Calculated properties

With r2SCAN, we obtain for neutral Si on the N site (next to 3 Si) in Ge3N8Si3 (P-6) (28-atom supercell, referenced to the pure elements) a ΔE_f of 8.0 eV.
Calculations on a neutral Sr vacancy in K2NiF4-type MnO4Sr2 (28-atom supercell, referenced to the pure elements) with PBEsol (remark: doubtful) yield a ΔE_f of 7.8 eV.